Simulation summary

Q: What does WC give for face-centered cubic platinum (remark: doubtful)?
A: The N(E) within ~0.4 eV of E$_{F}$ is 1.518 states/eV per atom.

Q: What does LAK give for VTaC$_{2}$ (space group R-3m)?
A: The N(E) within ~0.4 eV of E$_{F}$ is 0.403 states/eV per atom.

Q: What does PW91 give for BaLaAl$_{2}$Si$_{2}$ (space group P6mm) ((1+1) SL)?
A: The N(E) within ~0.4 eV of E$_{F}$ is 0.541 states/eV per atom.

Task: estimate the PBE result for CuRh (space group R-3m) ((1+1) SL) (remark: doubtful).
Answer: N(E) within ~0.4 eV of E$_{F}$ 1.197 states/eV per atom